Formula; Space group; Method; Net moment [μB per atom]
Ti4NbCo3; P4/mmm; r2SCAN+rVV10; 0.3